rhombohedral Ca$_{3}$IrO$_{6}$ (R-3)
functional: HSE06
calculated least direct gap: 2.25 eV
calculated band gap with spin-orbit coupling: 2.06 eV

orthorhombic IrPSe (Pca2$_{1}$)
functional: HSE06
calculated least direct gap: 2.87 eV

cubic Hf$_{2}$MoRe (Fm-3m)
functional: r2SCAN
remark: the magnetic order is undecided
magnetic moment: 0.1 μB per atom

orthorhombic Pd$_{4}$H$_{3}$ (Cmmm), (0 0 1) face
functional: r2SCAN
surface energy: 1.1 J/m²